DFT results

GGA-PBE run on WC-type MoN in P-6m2, (11-20) surface, 5.7 Å film finished: mean distance to the nearest neighbour = 2.089 Å, distance between the film's outermost nuclei = 4.154 Å, shortest distance between two atoms = 2.058 Å
GGA-PBE run on WMo in Cmmm, (010) surface, 18.0 Å film finished: mean distance to the nearest neighbour = 2.708 Å, distance between the film's outermost nuclei = 15.56 Å, shortest distance between two atoms = 2.669 Å
GGA-PBEsol run on Ni2TlS2 (1 0 1) surface in No. 139, 7.1 Å film finished: mean distance to the nearest neighbour = 2.297 Å, distance between the film's outermost nuclei = 6.256 Å, shortest distance between two atoms = 2.088 Å
GGA-PBE run on zinc silicon nitride (11-20) surface in No. 156, 4.6 Å film finished: mean distance to the nearest neighbour = 1.761 Å, distance between the film's outermost nuclei = 3.461 Å, shortest distance between two atoms = 1.642 Å
GGA-PBEsol run on niobium(III) nitride, (10-10)-oriented film, about 10 Å thick, with In for the outermost Nb finished: mean distance to the nearest neighbour = 2.170 Å, height between the outermost atoms = 10.55 Å, distance from a replaced site to the nearest atom of the rest of the film = 2.589 Å
GGA-PBEsol run on In3Sr (0001) surface in No. 194, 5.0 Å film finished: mean distance to the nearest neighbour = 3.224 Å, distance between the film's outermost nuclei = 2.717 Å, shortest distance between two atoms = 3.153 Å
GGA-PBEsol run on TaW3 (1 1 0) surface in No. 225, 4.5 Å film finished: mean distance to the nearest neighbour = 2.608 Å, distance between the film's outermost nuclei = 2.358 Å, shortest distance between two atoms = 2.582 Å
GGA-PBEsol run on ScVB2 (0 1 0) surface in No. 11, 4.6 Å film finished: mean distance to the nearest neighbour = 1.985 Å, distance between the film's outermost nuclei = 3.716 Å, shortest distance between two atoms = 1.675 Å
GGA-PBEsol run on In2AlP3 in P3m1, (11-20) surface, 4.1 Å film finished: mean distance to the nearest neighbour = 2.394 Å, distance between the film's outermost nuclei = 2.656 Å, shortest distance between two atoms = 2.297 Å
GGA-PBE run on EuGe2-type barium silicide (11-20) surface, 4.1 Å film (remark: doubtful) finished: mean distance to the nearest neighbour = 2.719 Å, shortest distance between two atoms = 2.291 Å
GGA-PBE run on RuNi2Si6 (1 0 0) surface in No. 139, 7.8 Å film finished: mean distance to the nearest neighbour = 2.330 Å, distance between the film's outermost nuclei = 5.981 Å, shortest distance between two atoms = 2.272 Å
GGA-PBE run on ordered Sn0.5Si0.5O2 (1 0 0) surface in No. 4, 9.3 Å film finished: mean distance to the nearest neighbour = 1.701 Å, distance between the film's outermost nuclei = 7.108 Å, shortest distance between two atoms = 1.612 Å
PBE+D3(BJ) run on BiSbSe3 in No. 160, freestanding sheet, 3 layers finished: mean distance to the nearest neighbour = 2.860 Å, height between the outermost atoms = 25.88 Å, mean spacing of the layers = 9.468 Å
GGA-PBEsol run on Cs2NaFeF6 in Fm-3m, (110) surface, 9.2 Å film finished: mean distance to the nearest neighbour = 2.185 Å, distance between the film's outermost nuclei = 8.732 Å, shortest distance between two atoms = 1.884 Å
GGA-PBEsol run on bcc elemental potassium (0 0 1) surface, 5.2 Å film (remark: doubtful) finished: mean distance to the nearest neighbour = 4.575 Å, distance between the film's outermost nuclei = 2.750 Å, shortest distance between two atoms = 4.575 Å
GGA-PBEsol run on TaNbW2Mo2 (0 1 0) surface in No. 38, 9.0 Å film finished: mean distance to the nearest neighbour = 2.705 Å, distance between the film's outermost nuclei = 6.868 Å, shortest distance between two atoms = 2.664 Å
GGA-PBEsol run on HgZnSSe (11-20) surface in No. 156, 4.0 Å film finished: mean distance to the nearest neighbour = 2.338 Å, distance between the film's outermost nuclei = 2.810 Å, shortest distance between two atoms = 2.244 Å
GGA-PBE run on Al2CTe in R3m, (11-20) surface, 7.3 Å film finished: mean distance to the nearest neighbour = 2.101 Å, distance between the film's outermost nuclei = 6.631 Å, shortest distance between two atoms = 1.867 Å
GGA-PBE run on cubic niobium(IV) carbide (0 0 1) surface, 13.4 Å film finished: mean distance to the nearest neighbour = 2.185 Å, distance between the film's outermost nuclei = 11.31 Å, shortest distance between two atoms = 2.077 Å
GGA-PBEsol run on ordered InTe0.25S0.75, freestanding sheet finished: mean distance to the nearest neighbour = 2.565 Å, height between the outermost atoms = 3.515 Å, lattice constant a = 5.848 Å, lattice constant b = 7.940 Å, mean distance from S to its 3 nearest neighbours = 2.544 Å, mean distance from Te to its 3 nearest neighbours = 2.847 Å
GGA-PBEsol run on In2PAs in R-3m, (11-20) surface, 7.8 Å film finished: mean distance to the nearest neighbour = 2.641 Å, distance between the film's outermost nuclei = 6.108 Å, shortest distance between two atoms = 2.605 Å
r²SCAN run on fluorite-type AuIn2 (1 1 0) surface, 9.2 Å film finished: mean distance to the nearest neighbour = 2.838 Å, distance between the film's outermost nuclei = 7.357 Å, shortest distance between two atoms = 2.795 Å
GGA-PBEsol run on Zn5Se2Te3 in R3m, (11-20) surface, 8.4 Å film finished: mean distance to the nearest neighbour = 2.493 Å, distance between the film's outermost nuclei = 7.026 Å, shortest distance between two atoms = 2.382 Å
GGA-PBEsol run on NiCo2Si6 (1 0 0) surface in No. 71, 3.8 Å film finished: mean distance to the nearest neighbour = 2.277 Å, distance between the film's outermost nuclei = 2.097 Å, shortest distance between two atoms = 2.265 Å
GGA-PBEsol run on ordered In0.6Al0.4P (11-20) surface in No. 160, 8.1 Å film finished: mean distance to the nearest neighbour = 2.428 Å, distance between the film's outermost nuclei = 6.833 Å, shortest distance between two atoms = 2.317 Å
GGA-PBEsol run on HfZrO4 in Pc, (010) surface, 5.0 Å film finished: mean distance to the nearest neighbour = 1.999 Å, distance between the film's outermost nuclei = 4.187 Å, shortest distance between two atoms = 1.950 Å
r²SCAN run on ordered ZnS0.8Se0.2 (1 0 0) surface in No. 44, 3.8 Å film finished: mean distance to the nearest neighbour = 2.259 Å, distance between the film's outermost nuclei = 2.731 Å, shortest distance between two atoms = 2.243 Å
GGA-PBEsol run on PbSn (1 0 0) surface in No. 51, 7.1 Å film finished: mean distance to the nearest neighbour = 2.926 Å, distance between the film's outermost nuclei = 5.534 Å, shortest distance between two atoms = 2.819 Å
PBE+D3(BJ) run on iron monosulfide in No. 129, freestanding sheet, 5 layers (remark: doubtful) finished: mean distance to the nearest neighbour = 2.169 Å, height between the outermost atoms = 22.11 Å, mean spacing of the layers = 4.910 Å
GGA-PBEsol run on In5PAsSb3 (11-20) surface in No. 160, 6.7 Å film finished: mean distance to the nearest neighbour = 2.682 Å, distance between the film's outermost nuclei = 5.228 Å, shortest distance between two atoms = 2.516 Å
GGA-PBEsol run on L12 AuCu3 (1 1 1) surface in No. 221, 6.5 Å film finished: mean distance to the nearest neighbour = 2.572 Å, distance between the film's outermost nuclei = 4.358 Å, shortest distance between two atoms = 2.547 Å
GGA-PBEsol run on FePtNi in P3m1, (11-20) surface, 4.0 Å film finished: mean distance to the nearest neighbour = 2.411 Å, distance between the film's outermost nuclei = 2.653 Å, shortest distance between two atoms = 2.267 Å